Simulation summary

Q: What does r2SCAN+U and HSE06 give for monoclinic MnO6PtSb (Pc, No. 7)?
A: The single-crystal elastic constant C46 is -16.2 GPa.

Task: estimate the r²SCAN result for orthorhombic AgBiCa2S4 (Fmm2, No. 42).
Answer: single-crystal elastic constant C44 22.2 GPa, single-crystal elastic constant C55 33.7 GPa and single-crystal elastic constant C66 23.5 GPa

Task: estimate the r2SCAN+rVV10 and r2SCAN result for orthorhombic H8KN3 (C2221, No. 20).
Answer: single-crystal elastic constant C11 22.0 GPa, single-crystal elastic constant C12 11.9 GPa, single-crystal elastic constant C13 11.4 GPa, single-crystal elastic constant C22 35.7 GPa, single-crystal elastic constant C23 10.1 GPa and single-crystal elastic constant C33 33.6 GPa

Q: What does r²SCAN give for orthorhombic Ca5Ga6O14 (Cmc21, No. 36)?
A: The single-crystal elastic constant C11 is 180 GPa, the single-crystal elastic constant C12 is 71.9 GPa, the single-crystal elastic constant C13 is 69.5 GPa, the single-crystal elastic constant C22 is 187 GPa, the single-crystal elastic constant C23 is 62.4 GPa and the single-crystal elastic constant C33 is 181 GPa.

Task: estimate the r²SCAN result for monoclinic ordered AgAlSe0.5S1.5 (C2, No. 5).
Answer: single-crystal elastic constant C46 -4.7 GPa

Q: What does r²SCAN give for monoclinic B5H2InO10 (C2, No. 5)?
A: The single-crystal elastic constant C44 is 98.3 GPa, the single-crystal elastic constant C55 is 108 GPa, the single-crystal elastic constant C66 is 105 GPa, the single-crystal elastic constant C15 is -7.6 GPa, the single-crystal elastic constant C25 is -18.8 GPa and the single-crystal elastic constant C35 is -8.3 GPa.

Q: What does r²SCAN give for orthorhombic AlCa2InO5 (Cmc21, No. 36)?
A: The single-crystal elastic constant C44 is 75.0 GPa, the single-crystal elastic constant C55 is 57.2 GPa and the single-crystal elastic constant C66 is 86.1 GPa.

Task: estimate the r²SCAN result for half-Heusler RuSbTa.
Answer: single-crystal elastic constant C11 294 GPa, single-crystal elastic constant C12 141 GPa and single-crystal elastic constant C44 79.1 GPa

Q: What does r²SCAN give for TlSb4F13 (I-4)?
A: The single-crystal elastic constant C11 is 32.2 GPa, the single-crystal elastic constant C12 is 12.5 GPa, the single-crystal elastic constant C13 is 16.9 GPa, the single-crystal elastic constant C33 is 50.9 GPa, the single-crystal elastic constant C44 is 10.0 GPa and the single-crystal elastic constant C66 is 7.8 GPa.

Q: What does r2SCAN+rVV10 and r2SCAN give for monoclinic GePSb (Pm, No. 6)?
A: The single-crystal elastic constant C46 is -1.1 GPa.

Task: estimate the r²SCAN result for monoclinic ordered Mg0.75Zn0.25O (Cm, No. 8).
Answer: single-crystal elastic constant C11 177 GPa, single-crystal elastic constant C12 102 GPa, single-crystal elastic constant C13 89.7 GPa, single-crystal elastic constant C22 206 GPa, single-crystal elastic constant C23 108 GPa and single-crystal elastic constant C33 202 GPa

Task: estimate the r2SCAN+rVV10 and r2SCAN result for wurtzite magnesium telluride (P63mc, No. 186).
Answer: single-crystal elastic constant C11 56.8 GPa, single-crystal elastic constant C12 32.1 GPa, single-crystal elastic constant C13 26.7 GPa, single-crystal elastic constant C33 62.6 GPa and single-crystal elastic constant C44 11.0 GPa